* tetragonal Ge3 Ra1 Rh4 (space group P4/mmm): DFT (r2SCAN) E_f -0.6 eV per atom